{"formula": "InGaZnO4 (amorphous, low density, 4.75 g/cm³)", "case": "O atom (bonded to 2 Ga and 1 Zn at 1.81 to 1.93 Å), defect-free quenched configuration #1", "xc": "LAK on r2SCAN geometries", "remark": "such values missed their lab check; a learned potential made the glass", "nuclear quadrupole coupling constant C_Q of ¹⁷O [MHz]": 4.74}